1. Co(C₂H₈N₂)(C₂O₄) (#2): r²SCAN+rVV10 mean Bader basin volume (N) 13.0 Å³, mean Bader basin volume (H) 4.8 Å³, mean Bader basin volume (Co) 9.7 Å³, mean Bader basin volume (C) 6.0 Å³, mean Bader basin volume (O) 15.3 Å³
2. AlB₆Sc₂ (#191): r2SCAN meta-GGA mean Bader basin volume (Sc) 9.0 Å³, mean Bader basin volume (Al) 4.9 Å³, mean Bader basin volume (B) 10.4 Å³
3. C₁₄H₁₂ClN₅ (#2): r²SCAN+rVV10 mean Bader basin volume (C) 9.4 Å³, mean Bader basin volume (H) 5.3 Å³, mean Bader basin volume (N) 17.1 Å³, mean Bader basin volume (Cl) 28.8 Å³
4. CaIr3Si2 (Imma): r2SCAN meta-GGA mean Bader basin volume (Ca) 12.8 Å³, mean Bader basin volume (Ir) 21.5 Å³, mean Bader basin volume (Si) 9.5 Å³
5. orthorhombic Gd₂O₇Si₂ (#62): r2SCAN meta-GGA mean Bader basin volume (Gd) 14.5 Å³, mean Bader basin volume (Si) 2.8 Å³, mean Bader basin volume (O) 15.8 Å³
6. A15 V3Au (Pm-3n): r2SCAN meta-GGA mean Bader basin volume (V) 11.8 Å³, mean Bader basin volume (Au) 22.9 Å³
7. Mg₃Pd₆Pt (#11): r2SCAN meta-GGA mean Bader basin volume (Mg) 5.5 Å³, mean Bader basin volume (Pd) 19.8 Å³, mean Bader basin volume (Pt) 18.8 Å³
8. GeNi₂ (#11): r2SCAN meta-GGA mean Bader basin volume (Ni) 11.2 Å³, mean Bader basin volume (Ge) 13.5 Å³
9. NPdSr₂Zn (#11): r2SCAN meta-GGA mean Bader basin volume (Sr) 19.8 Å³, mean Bader basin volume (Pd) 34.9 Å³, mean Bader basin volume (Zn) 18.8 Å³, mean Bader basin volume (N) 19.2 Å³
10. Al₈Ca₃Zn₃ (#71): r2SCAN meta-GGA mean Bader basin volume (Ca) 14.1 Å³, mean Bader basin volume (Zn) 21.5 Å³, mean Bader basin volume (Al) 20.9 Å³
11. Au₃Cu₂Ga (#65): r2SCAN meta-GGA mean Bader basin volume (Cu) 11.1 Å³, mean Bader basin volume (Au) 18.9 Å³, mean Bader basin volume (Ga) 12.0 Å³
12. FeGaIrO6 (P-31c): r²SCAN+U mean Bader basin volume (Fe) 7.9 Å³, mean Bader basin volume (Ga) 6.8 Å³, mean Bader basin volume (Ir) 10.5 Å³, mean Bader basin volume (O) 11.4 Å³
13. BaCaHfO₆Zr (#216): r2SCAN meta-GGA mean Bader basin volume (Ba) 21.9 Å³, mean Bader basin volume (Ca) 14.2 Å³, mean Bader basin volume (Hf) 9.6 Å³, mean Bader basin volume (Zr) 9.7 Å³, mean Bader basin volume (O) 14.5 Å³
14. Ca₅Cu (#123): r2SCAN meta-GGA mean Bader basin volume (Ca) 33.4 Å³, mean Bader basin volume (Cu) 42.5 Å³
15. NaInTiCl6 (P312): r²SCAN+U+rVV10 mean Bader basin volume (Na) 8.9 Å³, mean Bader basin volume (In) 28.9 Å³, mean Bader basin volume (Ti) 8.3 Å³, mean Bader basin volume (Cl) 32.2 Å³
16. RhSiSr₂ (#38): r2SCAN meta-GGA mean Bader basin volume (Sr) 22.1 Å³, mean Bader basin volume (Rh) 36.5 Å³, mean Bader basin volume (Si) 30.7 Å³
17. Au₂Mg₂Pd₅ (#12): r2SCAN meta-GGA mean Bader basin volume (Mg) 5.5 Å³, mean Bader basin volume (Pd) 17.6 Å³, mean Bader basin volume (Au) 21.5 Å³
18. Mg₃Ni₄Sn₂ (#164): r2SCAN meta-GGA mean Bader basin volume (Mg) 5.6 Å³, mean Bader basin volume (Ni) 18.1 Å³, mean Bader basin volume (Sn) 22.2 Å³
19. RbTlF4 (Pbcm): r2SCAN meta-GGA mean Bader basin volume (Rb) 26.1 Å³, mean Bader basin volume (Tl) 15.5 Å³, mean Bader basin volume (F) 16.7 Å³
20. Ca₂Pd₁₇ (#166): r2SCAN meta-GGA mean Bader basin volume (Ca) 13.7 Å³, mean Bader basin volume (Pd) 17.2 Å³
21. Fe₂PdPt₉ (#123): r2SCAN meta-GGA mean Bader basin volume (Fe) 9.4 Å³, mean Bader basin volume (Pd) 13.7 Å³, mean Bader basin volume (Pt) 16.2 Å³
22. Fe₆Si (#166): r2SCAN meta-GGA mean Bader basin volume (Fe) 11.2 Å³, mean Bader basin volume (Si) 13.4 Å³
23. Cu₄GdIn (#216): r2SCAN meta-GGA mean Bader basin volume (Gd) 16.3 Å³, mean Bader basin volume (Cu) 14.2 Å³, mean Bader basin volume (In) 20.4 Å³
24. AlMnV₂ (#71): r2SCAN meta-GGA mean Bader basin volume (V) 12.7 Å³, mean Bader basin volume (Mn) 16.4 Å³, mean Bader basin volume (Al) 12.8 Å³